ZrPdP2 (P4/nmm) by r2SCAN -> total magnetic moment per atom 0.00 μB per atom
SnZn17Rb12S24 (C2, #5) by r2SCAN -> total magnetic moment per atom 0.00 μB per atom
K2CuVTe4 (Fddd) by r²SCAN+rVV10 -> total magnetic moment per atom 0.00 μB per atom
PtCuO2 (Pmmm, #47) by r2SCAN -> total magnetic moment per atom 0.00 μB per atom
Au2Mo3N2 (P-3m1, #164) by r2SCAN -> total magnetic moment per atom 0.00 μB per atom
YBa31O31N (C2/m, #12) by r²SCAN0 -> total magnetic moment per atom 0.00 μB per atom
AlGaCu2Te4 (I-4, #82) by HSEsol -> total magnetic moment per atom 0.00 μB per atom
TiAl20NiBaNa2O35 (P-1, #2) by r2SCAN -> total magnetic moment per atom 0.00 μB per atom
NiBiO4 (I4_1md, #109) by r2SCAN -> total magnetic moment per atom 0.17 μB per atom
Cd2SiS4 (Fddd) by r2SCAN -> total magnetic moment per atom 0.00 μB per atom
In14ZnMnNaAs16 (C2, #5) by r2SCAN -> total magnetic moment per atom 0.12 μB per atom
Hf4InN (P2/m) by r2SCAN -> total magnetic moment per atom 0.00 μB per atom
SnGe8As (R-3m, #166) by r²SCAN+rVV10 -> total magnetic moment per atom 0.00 μB per atom
Bi4NaS7 (R-3m, #166) by r²SCAN+rVV10 (remark: the magnetic order is undecided) -> total magnetic moment per atom 0.07 μB per atom
Zr9CsSe12 (P-62m, #189) by r2SCAN (remark: the magnetic order is undecided) -> total magnetic moment per atom 0.22 μB per atom
Pt2Nb3B7 (P-3m1, #164) by r2SCAN -> total magnetic moment per atom 0.00 μB per atom